1. Pd5Sn in C2/m, no. 12, platinum at the palladium position (site 3 of 3), 1 of 30 replaced: DFT-r2SCAN DOS within ~0.4 eV of EF 0.745 states/eV per atom
2. HfMoZrSnSe8 in P-1, no. 2: r²SCAN+rVV10 formation energy per atom -0.9 eV per atom